Computed values

At the r²SCAN level, CaZrAs2 (R-3m, no. 166) shows an E_form of -1.41 eV per atom.